Computed values

Calculations on an a-SiO2/largely crystalline HfO2 stack with a dipole layer of 50% La/50% Na oxide, 10.9×10¹⁴ cations cm⁻² with r2SCAN (remark: a learned potential made the glass; this method failed its lab check) yield a threshold voltage shift of -1.613 V, an added stack thickness Δt of 3.360 Å and an energy per cation relative to the crystalline oxide of -0.791 eV.
Calculations on Hf-terminated orthorhombic perovskite-type SrHfO3(101) covered by Pd(111) with r2SCAN+rVV10 with HSE06 band edges yield an n-type SBH of 3.31 eV.
Calculations on a VFe/β-Ga2O3(100) Schottky contact with r2SCAN with HSE06 band edges (remark: this method failed its lab check) yield an n-type SBH of -0.01 eV and a p-type SBH of 4.19 eV.
With r2SCAN, we obtain for interstitial hydrogen segregated at the Ti5Si3(0001)/Si(111) interface (incorporated dose: 1.95x10^14 at/cm2) (remark: an idealized interface; this method failed its lab check) a dopant-induced shift of the electron Schottky barrier of -0.04 eV.
Calculations on Zr2Ag on BeTe(001) with r2SCAN with HSE06 band edges (remark: this method failed its lab check) yield an n-type SBH of 1.24 eV and a p-type SBH of 1.16 eV.
Calculations on amorphous HfxTi1−xO2 (x = 0.7)/4H-SiC with r2SCAN with hybrid band edges (remark: a learned potential made the glass; this method failed a lab check: barrier for electrons) yield a conduction-edge offset (insulator relative to the semiconductor) of 0.166 eV.
With r2SCAN+rVV10, we obtain for cubic Ge(100) on top of SiC(110) (F-43m) a work of separation (WoS) of 2.26 J/m^2, a shortest interatomic distance across the interface of 2.01 Å and an interfacial dipole shift of -0.58 eV.
With r2SCAN+rVV10 with HSE06 band edges, we obtain for hexagonal CdS(0001)A on top of α-Cr2O3(0001) a valence band offset E_v(film) − E_v(substrate) of 0.76 eV and a conduction band offset E_c(film) − E_c(substrate) of -1.60 eV.
With r2SCAN+rVV10 with HSE06 band edges, we obtain for a film of fcc Al(100) on stannite Cu2CdGeTe4(001) (remark: this method failed a lab check: a barrier's change between two metals on one substrate) an n-type SBH of 0.09 eV and a p-type SBH of 0.43 eV.
Calculations on a WGe2/ZnS(110) Schottky contact with r2SCAN yield an areal energy density of the interface of 1.26 J/m^2.
Calculations on monoclinic HfZrO4(10-2) on top of WSe2 monolayer with r2SCAN+rVV10 (remark: an idealized interface; this method failed its lab check) yield a relaxed-ion A/C of the interface of 7.0 m²/F and an interface contribution to EOT (relaxed ions) of 2.4 Å.
Calculations on F-43m ZnSe(110) on I-42d ZnGeAs2(110) with r2SCAN+rVV10 with HSE06 band edges (remark: not checked against measurements) yield a valence band offset E_v(film) − E_v(substrate) of -1.02 eV and a conduction band offset E_c(film) − E_c(substrate) of 0.30 eV.